Computed values

When a Si atom (in Cl5Si2; bonded to 2 Cl and Si, and to Si of the surface) of reacted Si2Cl6 (split into Cl5Si2 (on Si) and Cl (on Si)) on bare Si(100), with buckled dimers (p(2×2)) (coverage 0.85 per nm²) is calculated with r2SCAN ΔSCF on r2SCAN+rVV10 geometries (remark: its lab check passed, but had no case like this; other products may be lower), the binding energy Eb of the silicon 2p3/2 level with respect to the vacuum level of the surface without adsorbates (calibrated to one measured line) is 106.73 eV, the binding energy offset of the silicon 2p3/2 photoemission peak from the substrate's own peak is 2.48 eV, the Si 2p3/2 XPS shift due to initial-state effects, measured from the substrate's own peak is 1.78 eV and the ΔBE_final(Si 2p3/2) vs. substrate peak is 0.70 eV.